Simulation summary

GeS, neutral S vacancy in a sheet, 32-atom cell, Ge-rich / r2SCAN / formation energy E_f 2.07 eV
AuAlS2 (space group Ibam, orthorhombic) / optB88-vdW / formation energy from the elements -0.86 eV/atom